HSE run on Cu3N (space group Pm-3m), Pt substituting for Cu, 1 in 24 finished: theoretical widest gap near the Fermi level = 0.506 eV, theoretical gap between filled and empty levels = 0.000 eV [experiment: undoped Cu3N (anti-ReO3, Pm-3m): optical gap = 1.92 eV (UV-vis absorption)]
optB86b-vdW run on Pu (space group Fddd) finished: density of states within about 0.2 eV of the Fermi level = 2.091 states/eV per atom, mean Fermi velocity = 2.467 10⁵ m/s
SOGGA run on W2MoCo3 (space group Pmm2), (110) surface, 4.3 Å film (remark: doubtful: it includes the strain energy of another functional's geometry) finished: surface energy = 2.86 J/m²
r2SCAN+rVV10 run on Pt1 Ru1 (space group P4/mmm), (1 1 0) surface plane, film 11.4 angstroms in thickness (remark: doubtful: it includes the strain energy of another functional's geometry) finished: surface energy = 3.00 J/m²
optPBE-vdW run on Ac2 Mn1 O6 Zn1 (space group C2/m), neutral F in an interstitial position (Fᵢ), pure-element reservoirs, 30-atom supercell (remark: doubtful: it includes the strain energy of another functional's geometry) finished: formation energy = 0.99 eV
GGA-PBEsol run on Co2 Nb1 (space group Fd3̄m), Nb-site Fe (Fe(Nb)), 1 out of 8 (remark: doubtful) finished: net spin moment of the cell = 7.748 μB
HSE run on Cu1 In1 Mg2 S4 (space group I4̄2m), Cu-site Mn (Mn(Cu)), 1 out of 4 (remark: doubtful: the moment doesn't fit the electron count, so bands are partly filled on this k-mesh) finished: theoretical widest gap near the Fermi level = 1.993 eV, theoretical gap between filled and empty levels = 0.000 eV, net spin moment of the cell = 4.25 μB, largest spin moment on one atom = 4.364 μB
HISS run on Ni4 Sn2 Sr1, (101) film, about 8 Å thick, with platinum in place of the outermost nickel finished: density of states within about 0.2 eV of the Fermi level = 0.390 states/eV per atom
GGA-PBEsol run on Au1 La5 Rh2 (space group Fmmm), Rh-site Pd (Pd(Rh)), 1 out of 8 finished: lattice constant a = 10.99 Å, lattice constant b = 11.24 Å, lattice constant c = 13.70 Å, mean distance from the doped site to its 9 nearest neighbours = 3.063 Å, change in volume per atom = 0.203 %
HSE run on Cu1 S1 Sc2, (110) film, ~10 Å thick, indexed on the ordered crystal's axes finished: density of states within about 0.2 eV of the Fermi level = 0.481 states/eV per atom
r2SCAN+rVV10 run on LiFeSi2O6 (space group C2/c) (remark: not the ground state) finished: largest spin moment on one atom = 4.050 μB
PBEsol+DMFT run on Ag1 O8 P2 Rh1 (space group C2/m) finished: largest lasting moment of a d shell in the paramagnet = 0.044 μB, largest instantaneous moment of a d shell = 1.092 μB